Computed values

HISS run on near-interface N_O in an a-HfO2/a-In2O3 stack, 5.5 Å deep in a-In2O3, measured from interface 1 (remark: one site in one model; a metastable level in HSE06; the glass itself may hold the carrier; includes a wider rearrangement of the stack; an unsure charge correction; the same calculation in HSE06 missed its lab check) finished: +7/+6 trap level above the valence band edge of amorphous In2O3 = 2.30 eV